According to PBEsol, Au5Ag6Cu [Immm] has an elastic Debye temperature θD of 200.2 K.

According to PBEsol, TiTa2C2 [C2/c] has an elastic Debye temperature θD of 446.8 K.

At the optB86b-vdW level, Sc3AlN4 [P-43m] shows an elastic Debye temperature θD of 536.3 K.

According to MACE-MPA-0 (machine-learned potential), TaPd9InGa [I4/mmm] has an elastic Debye temperature θD of 321.6 K.

At the PBEsol level, Ba2SrGa [P4/mmm] shows an elastic Debye temperature θD of 153.8 K.

At the PET-MAD-S 1.6+D3(BJ) (machine-learned potential) level, MgTa2Se4 [Pnnm] shows an elastic Debye temperature θD of 306.8 K.

According to PET-OMat-S (machine-learned potential), InGa3ScAlN6 [R3] has an elastic Debye temperature θD of 543.3 K.

According to PBEsol, TiV2WSi2 [Pm] has an elastic Debye temperature θD of 395.7 K.